Simulation summary

MACE-MPA-0 (machine-learned potential) gives ordered Sn0.5Ge0.5Te2 (space group Cmmm, orthorhombic) (remark: doubtful: it relaxed to a cell whose proportions differ from the given one's by over 8%) a lowest optical phonon at the zone centre (negative if imaginary) of -53.42 cm⁻¹.

TASK gives SeBr4 (space group P212121, orthorhombic) a mean electron effective mass of 1.04 m_e.

GW (G0W0@PBE) gives B1 LiBr a theoretical band gap of 7.4 eV. Experiment gives LiBr (Fm-3m) a band gap of 7.9 eV.

optB88-vdW predicts that ordered WS1.75Se0.25 (space group P3m1, trigonal) (-2% uniaxial strain along [11-20]) (remark: doubtful) has a mean electron effective mass of 0.59 m_e.

DFT-LDA gives AlGaIn2O6 (space group P-6m2, hexagonal) (at 2 GPa) a volume of 11 Å³/atom.

DFT-LDA gives a 2D slab of CdCl2 (+0.8% biaxial strain in its plane) an energy relative to the unstrained cell of 0.199 meV/atom and a mean in-plane stress, positive in tension of 0.352 N/m.

PET-OMat-S (machine-learned potential) predicts that NiCo2Mn (space group Pmma, orthorhombic) (+1% uniaxial strain along [010]) has a volume of 11 Å³/atom.

DFT (PBE) predicts that MoSnNa2O6 (space group R-3, rhombohedral) has a volume of 12 Å³/atom.

r2SCAN meta-GGA gives Al8Co2MgCa (space group Cmmm, orthorhombic) (-1% biaxial strain in the (001) plane) (remark: doubtful: it includes the strain energy of another functional's geometry) an energy relative to the unstrained cell of -1.738 meV/atom.

SevenNet-0 (machine-learned potential) gives ReSTe (space group F-43m, cubic) (-0.75% biaxial strain in the (001) plane) an energy relative to the unstrained cell of 0.402 meV/atom and a mean in-plane stress, positive in tension of -0.372 GPa.

DFT-LDA gives PbSiCSn (space group Pmm2, orthorhombic) (+1% uniaxial strain along [010]) a density of states within about 0.2 eV of the Fermi level of 0.277 states/eV per atom and a mean Fermi velocity of 8.666 10⁵ m/s.

DFT (PBE) gives CsCrP2Se7 (space group C2) (+0.5% uniaxial strain along [100]) a volume of 32 Å³/atom.

PET-MAD-S 1.6 (machine-learned potential) gives ZrTiGe2 (space group R-3m) (+1.6% uniaxial strain along [0001]) a volume of 19 Å³/atom.

MACE-MPA-0 (machine-learned potential) predicts that Ta2ZrN3 (space group C2/m, monoclinic) (remark: without LO-TO splitting) has a highest zone-center phonon frequency of 548 cm-1.

r2SCAN meta-GGA gives GaLiF4 (space group R-3m, rhombohedral) (remark: doubtful) a hole mass (harmonic mean over directions) of 2.924 m_e.

DFT (PBEsol) predicts that InAuPdPt (space group Pmm2, orthorhombic) (-0.5% biaxial strain in the (001) plane) has a density of states within about 0.2 eV of the Fermi level of 0.284 states/eV per atom and a mean Fermi velocity of 8.394 10⁵ m/s.